Simulation summary

compound; symmetry; functional; result
MoWS4; P-3m1, No. 164; r2SCAN+rVV10; "volumetric mass density 6.24 g/cc; energy relative to competing phases 0 meV per atom; cohesive energy (E_coh) 5.40 eV per atom"
La2Nb3O9; Imma; DFT (PBEsol); "volumetric mass density 6.13 g/cc; DOS at EF 0.31 per eV per atom"
InSbS3; R3m, No. 160; r2SCAN+rVV10; "volumetric mass density 4.74 g/cc; energy relative to competing phases 53 meV per atom; cohesive energy (E_coh) 3.44 eV per atom"
BiTl3O3; P213, No. 198; DFT (r2SCAN); "volumetric mass density 8.47 g/cc; energy relative to competing phases 35 meV per atom; cohesive energy (E_coh) 3.30 eV per atom"
V2CH; P-3m1, No. 164; DFT (r2SCAN); "volumetric mass density 5.70 g/cc; energy relative to competing phases 24 meV per atom; DOS at EF 0.44 per eV per atom"
GaIrSi6; R-3m, No. 166; DFT (r2SCAN); "volumetric mass density 4.81 g/cc; energy relative to competing phases 71 meV per atom; cohesive energy (E_coh) 4.90 eV per atom; DOS at EF 0.14 per eV per atom"
Sr2AgHg2As3O12; I41/acd, No. 142; DFT (r2SCAN); "volumetric mass density 6.49 g/cc; energy relative to competing phases 32 meV per atom; cohesive energy (E_coh) 4.07 eV per atom"
ZnMgSi2N4; P21, No. 4; DFT (r2SCAN); "volumetric mass density 4.02 g/cc; energy relative to competing phases -1 meV per atom; cohesive energy (E_coh) 5.13 eV per atom"
BiPbAsS; R3m, No. 160; rev-vdW-DF2; "volumetric mass density 7.87 g/cc; energy relative to competing phases 37 meV per atom"
PbGe2I6; R-3, No. 148; r2SCAN+rVV10; "volumetric mass density 5.44 g/cc; energy relative to competing phases 7 meV per atom; cohesive energy (E_coh) 2.66 eV per atom"
Pt2S5; Pmmm; r2SCAN+rVV10; "volumetric mass density 6.71 g/cc; energy relative to competing phases 308 meV per atom; cohesive energy (E_coh) 4.02 eV per atom; DOS at EF 0.45 per eV per atom"
MgRb2I2Cl2; I4/mmm, No. 139; r2SCAN+rVV10; "volumetric mass density 3.73 g/cc; energy relative to competing phases -7 meV per atom; cohesive energy (E_coh) 3.21 eV per atom"
In5Tl6AuCs8; R-3c, No. 167; r2SCAN+rVV10; "volumetric mass density 5.96 g/cc; energy relative to competing phases -6 meV per atom; cohesive energy (E_coh) 2.15 eV per atom"
BiBa3N; P63/mmc, No. 194; r2SCAN+rVV10; "volumetric mass density 6.30 g/cc; energy relative to competing phases -150 meV per atom; cohesive energy (E_coh) 3.89 eV per atom"
AlSbTeS2; Cmc21; optB88-vdW; "volumetric mass density 4.04 g/cc; energy relative to competing phases 145 meV per atom"
PdAg2O3; R3c, No. 161; DFT (r2SCAN); "volumetric mass density 7.67 g/cc; energy relative to competing phases 28 meV per atom; cohesive energy (E_coh) 3.36 eV per atom"